Simulation summary

compound	space group	case	functional	remark	result
ZnC	P-3m1	neutral C vacancy, 36-atom cell	r²SCAN+D3(BJ)	doubtful	density of states within about 0.4 eV of the Fermi energy 0.200 states/eV per atom
Ti5B2Se	I4/mcm	neutral H interstitial, 32-atom cell	DFT-PBEsol	-	density of states within about 0.4 eV of the Fermi energy 0.964 states/eV per atom
WPd12	Im-3	-	AM05	-	density of states within about 0.4 eV of the Fermi energy 1.183 states/eV per atom
orthorhombic In2AlN2As	Imm2	neutral Al vacancy (VAl), calculated in a cell of 30 atoms	DFT (LDA)	-	density of states within about 0.4 eV of the Fermi energy 0.108 states/eV per atom
cubic AuInSb	F-43m	Bi on the Sb site (BiSb), substitution level 1/8	r²SCAN+D3(BJ)	-	density of states within about 0.4 eV of the Fermi energy 0.494 states/eV per atom
orthorhombic Ti10Ge3Si3	Amm2	Sb on the Si site (SbSi) (site 2 of 2), substitution level 1/6	DFT (LDA)	-	density of states within about 0.4 eV of the Fermi energy 0.777 states/eV per atom
monoclinic Sn3Ge7Si6	Cm	P on the Ge site (PGe) (site 2 of 7), substitution level 1/14	HISS	doubtful	density of states within about 0.4 eV of the Fermi energy 0.136 states/eV per atom
trigonal Ti2Ta2AlC3	P3m1	-	HSE03	-	density of states within about 0.4 eV of the Fermi energy 0.240 states/eV per atom; G_Hill 168.9 GPa; E_Hill 403.5 GPa; C11 463.9 GPa; C12 112.5 GPa; C13 112.8 GPa
hexagonal BaAg2Sn3	P6/mmm	neutral Ag vacancy (VAg), calculated in a cell of 36 atoms	DFT-r2SCAN	-	density of states within about 0.4 eV of the Fermi energy 0.375 states/eV per atom
cubic CaZnSn	F-43m	neutral Sn vacancy (VSn), calculated in a cell of 24 atoms	DFT (LDA)	-	density of states within about 0.4 eV of the Fermi energy 0.233 states/eV per atom
monoclinic Nb2Pt2Ag5Pd3	Cm	-	LDA (VWN)	-	density of states within about 0.4 eV of the Fermi energy 0.620 states/eV per atom
tetragonal Sc3CoAu2	P4/mmm	-	vdW-DF-cx	-	density of states within about 0.4 eV of the Fermi energy 0.772 states/eV per atom; electron spin polarization in an energy window around E_F 1.69 %; maximum local spin moment 0.656 μ_B
Y6BiO12	R-3	N substituting for O (4-fold site), 8.33% N	MS-PBEl	-	density of states within about 0.4 eV of the Fermi energy 0.013 states/eV per atom
rhombohedral CrTaC2	R-3m	-	TM	-	density of states within about 0.4 eV of the Fermi energy 0.445 states/eV per atom; electron spin polarization in an energy window around E_F 31.30 %; maximum local spin moment 1.974 μ_B
β-ZrSi	Cmcm	Ti substituting for Zr, 1 in 12	DFT-HSE06	-	density of states within about 0.4 eV of the Fermi energy 0.271 states/eV per atom
trigonal Y3AuAl3Si2	P31m	neutral Si interstitial (Si(i)), calculated in a cell of 27 atoms	r²SCAN+SOC	-	density of states within about 0.4 eV of the Fermi energy 0.383 states/eV per atom
L12 PdCu3	Pm-3m	Cr substituting for Pd, 1 in 8	AM05	-	density of states within about 0.4 eV of the Fermi energy 0.415 states/eV per atom; electron spin polarization in an energy window around E_F 8.79 %; cell spin magnetic moment 4.443 μ_B; maximum local spin moment 3.322 μ_B
hexagonal YCo3Cu2	P6/mmm	-	DFT-r2SCAN	-	density of states within about 0.4 eV of the Fermi energy 0.652 states/eV per atom; electron spin polarization in an energy window around E_F -43.28 %; maximum local spin moment 1.703 μ_B
monoclinic Mo5Si3	C2/c	Fe on the Si site (FeSi) (next to 8 Mo and 2 Si), substitution level 1/12	HISS	-	density of states within about 0.4 eV of the Fermi energy 0.437 states/eV per atom
hexagonal CrNiP	P-62m	neutral P vacancy (VP) (9-fold site), calculated in a cell of 27 atoms	HISS	-	density of states within about 0.4 eV of the Fermi energy 0.222 states/eV per atom; electron spin polarization in an energy window around E_F 22.64 %; cell spin magnetic moment 30.69 μ_B; maximum local spin moment 3.605 μ_B
trigonal SnPtS3Te	P3m1	Br on the S site (BrS) (site 2 of 3), substitution level 1/12	DFT-HSE06	-	density of states within about 0.4 eV of the Fermi energy 0.278 states/eV per atom
trigonal Ir2RhGa6	P-3m1	neutral Ga-on-Rh antisite defect (GaRh), calculated in a cell of 36 atoms	DFT (LDA)	-	density of states within about 0.4 eV of the Fermi energy 0.432 states/eV per atom
hexagonal Sc2CoAl3	P63/mmc	Ni on the Co site (NiCo), x_Ni = 25%	vdW-DF3-opt2	-	density of states within about 0.4 eV of the Fermi energy 0.791 states/eV per atom
ScIrCoB2	I-4m2	neutral Co vacancy, 25-atom cell	r²SCAN+rVV10	-	density of states within about 0.4 eV of the Fermi energy 0.414 states/eV per atom